r2SCAN gives Sr4P2HBr in R-3m a static dielectric constant of 16.3. PBEsol gives C3Ge2Si in Imm2, #44 (remark: doubtful: the gap is so narrow that the bands may be inverted) an electron effective mass of 0.34 m0. LDA gives Al2IrRu3Ti2 in I-4m2, #119 an average DOS within approximately ±0.2 eV of the Fermi level of 0.519 states/eV per atom. HSE06 predicts that HfN in P6_3/mmc, #194 has a computed E_gap of 0.00 eV. When HfN (Fm-3m) is measured, the band gap is 0 eV (a metal, no gap).